DFT results

Crystal  Symmetry  Case  Theory  Remark  Hole mass (harmonic mean over directions) [m_e]
zinc cadmium tin oxide ZnCdSn4O6  #8  (010)-plane biaxial strain: +1.5%  PBE  doubtful  1.755